PBEsol run on cubic Ni₃Bi₂Se₂ in I2₁3, cubic, neutral Ni vacancy (V_Ni), 28-atom supercell finished: mean density of states in a window of roughly ±0.4 eV centred on EF = 0.413 states/eV per atom
PBEsol run on (1 0 0) orthorhombic Hf₂B₃ surface in Cmcm, orthorhombic, 6.9 Å thick layer finished: workfunction = 4.60 eV
HSE06 run on triclinic ordered Ta₀.₅Nb₁.₅O₅ in P1, triclinic, substitutional F impurity at the O site (F_O) (site 2 of 10), 1/20 substitution (remark: doubtful: it includes the strain energy of another functional's geometry) finished: substitution energy = -0.47 eV
r2SCAN run on Ta₄AlC₃ MAX phase finished: mean density of states in a window of roughly ±0.4 eV centred on EF = 0.313 states/eV per atom
r2SCAN run on ZrTiPd in I4mm, (110) surface, 11.2 Å film finished: average nearest-neighbour interatomic distance = 2.691 angstrom, geometric slab thickness excluding atomic radii = 8.934 angstrom, minimum atomic pair distance r_min = 2.539 angstrom
r2SCAN run on La4PtZn3 in P4/mmm, neutral Pt vacancy, 32-atom cell finished: mean density of states in a window of roughly ±0.4 eV centred on EF = 0.892 states/eV per atom
HISS run on Y5CN4 in R-3m, (11-20) surface, 6.9 Å film (remark: doubtful: it includes the strain energy of another functional's geometry) finished: surface energy γ = 2.12 J/m2
HSE06 run on orthorhombic CuMnSnSe₄ in Imma, orthorhombic finished: maximum atom-resolved spin moment = 4.309 μB
r2SCAN run on (0 1 0) orthorhombic TaWMo₂ surface in Imm2, orthorhombic, 4.5 Å thick layer finished: surface energy γ = 3.09 J/m2
rev-vdW-DF2 run on trigonal TaTi₂SiC₄ in P3m1, trigonal finished: mean density of states in a window of roughly ±0.4 eV centred on EF = 0.247 states/eV per atom
PBEsol run on (101̄0) hexagonal MoCr₂ surface in P6₃/mmc, hexagonal, 12.4 Å thick layer finished: surface energy γ = 3.28 J/m2
HSE06 run on MgCuSb in Pnma, Zn substituting for Cu, 1 in 8 finished: mean density of states in a window of roughly ±0.4 eV centred on EF = 0.137 states/eV per atom
r2SCAN run on tetragonal LiIn₂BiSe₂ in I4̄m2, tetragonal finished: single-crystal elastic constant C44 = 20.00 GPa, VRH Poisson's ratio = 0.303, speed of sound (longitudinal, polycrystalline) = 3.114 km s⁻¹, transverse elastic wave velocity in the polycrystal = 1.655 km s⁻¹, Debye temperature ΘD from the average sound velocity = 177.1 K
r²SCAN+SOC run on tetragonal TiAu₄ in I4/m, tetragonal finished: mean density of states in a window of roughly ±0.2 eV centred on EF = 0.626 states/eV per atom
PBEsol run on (1 0 0) CrB-type YGe surface, 6.4 Å thick layer finished: surface energy γ = 1.69 J/m2
r²SCAN+SOC run on (101̄0) hexagonal Mg₃La₃Pt₂Pd surface in P6̄2m, hexagonal, 19.8 Å thick layer finished: workfunction = 2.63 eV
r2SCAN run on orthorhombic Ag₃Cu₃Pt in Cmcm, orthorhombic (remark: doubtful) finished: mean density of states in a window of roughly ±0.4 eV centred on EF = 0.283 states/eV per atom
r2SCAN run on Fe5Sb2As2 in Imm2 finished: volume = 16.3 A^3/atom
HSE06 run on (101̄0) hexagonal HfRh₃Ge₂ surface in P6₃/mmc, hexagonal, 3.7 Å thick layer (remark: doubtful: it includes the strain energy of another functional's geometry) finished: surface energy γ = 1.99 J/m2
MS0 run on BaLaPd2Ga2 in P-3m1, Co substituting for Pd, 1 in 8 (remark: doubtful: it includes the strain energy of another functional's geometry) finished: substitution energy = 1.72 eV
PBEsol run on monoclinic Sr₃CaAu₂P₂ in Cm, monoclinic (remark: doubtful: it relaxed to a cell whose proportions differ from the given one's by over 8%) finished: bulk modulus B0 = 35 GPa
HSE06 run on (0 0 1) cubic NiSeS surface in P2₁3, cubic, 14.2 Å thick layer finished: calculated band gap = 0.00 eV
PBEsol run on orthorhombic Fe₅Co₆Al in Immm, orthorhombic finished: lattice parameter a = 3.968 angstrom, cell length b = 5.612 angstrom, unit-cell parameter c = 11.91 angstrom, mass density = 8.265 g cm⁻³, average nearest-neighbour interatomic distance = 2.417 angstrom, minimum atomic pair distance r_min = 2.413 angstrom
BEEF-vdW run on Ga3N2P in Imm2, (100) surface, 8.5 Å film finished: electron affinity χ = 4.26 eV
MACE-MPA-0 (machine-learned potential) run on cubic ZrRuNiIn in F4̄3m, cubic, substitutional Sc impurity at the Zr site (Sc_Zr), 1/8 substitution finished: substitution energy = -0.18 eV
PBEsol run on tetragonal Ba₂Pd₄ZnAs₃ in P4̄m2, tetragonal, neutral As-on-Pd antisite defect (As_Pd) (site 1 of 3), 30-atom supercell finished: mean density of states in a window of roughly ±0.4 eV centred on EF = 0.452 states/eV per atom
r2SCAN run on Au2Cu2Sn in I4mm, neutral Sn-on-Au antisite (10-fold site), 25-atom cell, from the pure elements finished: formation energy = 0.53 eV
PET-MAD-S 1.6+D3(BJ) (machine-learned potential) run on (1 0 0) tetragonal ordered In₀.₈Ga₀.₂P surface in I4̄, tetragonal, 18.3 Å thick layer finished: surface energy γ = 1.24 J/m2
HSE06 run on monoclinic Ti₈C₄O₃ in C2/m, monoclinic, neutral C vacancy (V_C) (site 3 of 3), 30-atom cell, μi = μi(pure element) (remark: doubtful: it includes the strain energy of another functional's geometry) finished: formation energy = 1.78 eV
PBEsol run on Fe2Rh3Cu in P-3m1 finished: lattice parameter a = 4.169 angstrom, unit-cell parameter c = 10.20 angstrom, mass density = 10.47 g cm⁻³, average nearest-neighbour interatomic distance = 2.516 angstrom, minimum atomic pair distance r_min = 2.485 angstrom
HSE06 run on rhombohedral Co₂MoSi₃ in R3m, rhombohedral, substitutional Ge impurity at the Si site (Ge_Si) (site 1 of 3), 1/12 substitution (remark: doubtful: it includes the strain energy of another functional's geometry) finished: substitution energy = 0.57 eV
LDA run on (101̄0) hexagonal TiTaAl surface in P6₃/mmc, hexagonal, 7.9 Å thick layer finished: workfunction = 3.73 eV